formula, space group, method, result
Os3Sc12Br16, P-1, r2SCAN+rVV10, first-neighbor distance r(Sc–Br) 2.65 Å; first-neighbor distance r(Sc–Os) 2.69 Å
ScCsF4, Pmmn, r2SCAN meta-GGA, first-neighbor distance r(Sc–F) 1.97 Å; first-neighbor distance r(Cs–F) 3.04 Å